Simulation summary

O interstitial near the amorphous HfO₂/amorphous InGa₃Zn₂O₈ interface (4.1 Å from interface 2 in a-HfO₂, coordinated by 2 Hf and 1 O in the 0 charge state and by 5 Hf in the -2 charge state) was studied in r2SCAN (remark: one site in one model; shallow levels aren't counted; its depth differs with its charge), where its q(EF = E_VBM), a-InGa₃Zn₂O₈ equals 0.00 e and its defect charge state with the Fermi level at the conduction band edge of amorphous InGa₃Zn₂O₈ equals -2 e.